- AlSiTe3 in C2/m: r2SCAN+rVV10 formation energy from the elements -0.3 eV atom⁻¹
- ordered TaGe0.5Si1.5 in P4mm: r2SCAN+SOC computed band-gap energy 0.0 eV [lab value: TaGe0.5Si1.5 (alloy): band gap = 0 eV (metallic, no gap)]
- Pb6MgSe7 in I4/mmm, on the lattice of Pb6CdSe7: HSE06 computed lowest direct band-gap energy E_dir 1.085 eV
- MgSc2SnO6 in R3, at 4 GPa: SCAN+rVV10 cell volume per atom 11 Å³ per atom
- MgAl2SnAs4 in I-42m: PET-MAD-S 1.6 (machine-learned potential) formation energy from the elements -0.5 eV atom⁻¹
- Sr2AgCu in R3m: PBEsol cell volume per atom 33 Å³ per atom
- MgHg2Zn3Se6 in P3m1: r2SCAN lowest optical-branch frequency at the BZ center (negative for an imaginary mode) 18.17 1/cm
- BiSb3Te6 in Pm: MACE-MPA-0+D3(BJ) (machine-learned potential) cell volume per atom 32 Å³ per atom
- Ba2Sr2AsSe2I in P2/m: HSE06 cell volume per atom 36 Å³ per atom
- ordered Hf0.75Zr0.25Ge in Cm: PBEsol cell volume per atom 18 Å³ per atom
- CrB-type YGe: PBEsol dimensionless electron–phonon coupling λel-ph 0.269, electronic MFP λe (T = 300 K) 8.086 nm
- InGa2AlP4 in R3m: PBEsol (remark: without LO-TO splitting) highest optical phonon frequency at Γ 445 1/cm
- SnGeSi2O8 in Cmmm: SCAN mh* (harmonic average over directions) 1.345 m_0
- Ti5MoSi2 in P-4m2: PET-MAD-S 1.6 (machine-learned potential) C44 66.78 GPa, Hill-averaged Poisson ratio 0.281, polycrystalline P-wave velocity 6.570 km/s, transverse acoustic velocity vT in polycrystalline form 3.625 km/s, Debye temperature derived from elastic moduli 486.9 K
- zinc-blende GaAs in F-43m, +1% biaxial strain in the (110) plane: ωB97X computed band-gap energy 5.2 eV [lab value: unstrained GaAs (F-43m): band gap = 1.42 eV (300 K, bulk)]
- Ta2MoNi in P4/mmm: MACE-MPA-0 (machine-learned potential) Voigt–Reuss–Hill shear modulus 63.68 GPa, E_VRH 171.3 GPa, C11 328.9 GPa, C12 156.4 GPa, C13 123.6 GPa, C33 231.4 GPa
- Li2MgSnSe3S in P1: HSE06 cell volume per atom 25 Å³ per atom
- Mg5CdS2Se2Te2 in P1, on the lattice of Mg5ZnS2Se2Te2: PBEsol (remark: without LO-TO splitting) highest optical phonon frequency at Γ 355 1/cm
- TiTaNbIr in F-43m, -1.5% biaxial strain in the (001) plane, other dimensions held: r2SCAN lowest optical-branch frequency at the BZ center (negative for an imaginary mode) 163.0 1/cm
- SrAgO2 in P4/mmm, +0.8% uniaxial strain along [001]: r2SCAN lowest optical-branch frequency at the BZ center (negative for an imaginary mode) 97.84 1/cm
- ordered SnS0.5Se0.5 in R-3m: PET-OMAD-S (machine-learned potential) cell volume per atom 25 Å³ per atom
- KRbTl2O2 in Cm: DD-RSH-CAM computed lowest direct band-gap energy E_dir 3.208 eV
- Sr2Zn3Al in Cm: LDA density of states within about 0.2 eV of the Fermi energy 0.586 states/eV per atom, direction-averaged ωp 3.581 eV, direction-averaged ρλ 20.67 10⁻¹⁶ Ω m²
- MgO in P4_2/mnm, -0.5% uniaxial strain along [110]: HSE06+BSE BSE refractive index at 589 nm 1.818 [lab value: unstrained MgO (Fm-3m): refractive index = 1.7 (at 2200 nm, 298 K)]
- Pd3WSe5 in R3: PBEsol+DMFT largest long-lived d-shell local moment in the paramagnetic state 0.026 Bohr magnetons, largest instantaneous d-electron local moment 0.825 Bohr magnetons, quasiparticle mass enhancement 1.029
- TlMgAlI2Br4 in C2: r2SCAN lowest optical-branch frequency at the BZ center (negative for an imaginary mode) 29.90 1/cm, ε∞ (isotropic average) 3.742, orientationally averaged refractive index in the long-wavelength limit 1.934
- Sc2ZnAl in P4/mmm, +2% biaxial strain in the (110) plane: WC density of states within about 0.2 eV of the Fermi energy 0.673 states/eV per atom, mean magnitude of the group velocity on the Fermi surface 3.387 10⁵ m/s
- Zn7S6Se in R3m: BEEF-vdW computed lowest direct band-gap energy E_dir 1.478 eV
- vacancy-ordered double perovskite Rb2TiCl6 in Fm-3m: PBEsol Hill-averaged Poisson ratio 0.273, polycrystalline P-wave velocity 2.840 km/s, transverse acoustic velocity vT in polycrystalline form 1.586 km/s, Debye temperature derived from elastic moduli 175.5 K
- ordered SnS0.5Te0.5 in Pmn2_1: r2SCAN+rVV10 cell volume per atom 29 Å³ per atom
- ordered Zr0.5Hf0.5N in Pmmn: r2SCAN+D3(BJ) cell volume per atom 12 Å³ per atom
- SrMgPtGe2 in I-4m2, +0.75% biaxial strain in the (001) plane: r2SCAN (remark: without LO-TO splitting) highest optical phonon frequency at Γ 287 1/cm